{"formula": "KTlCu₄Nb₂S₈", "sg": "Pm", "xc": "DFT (LDA)", "remark": "doubtful: it includes the strain energy of another functional's geometry", "energy of mixing from KCu2NbS4 and TlCu2NbS4 in the Ama2 structure [meV/atom]": -1.506}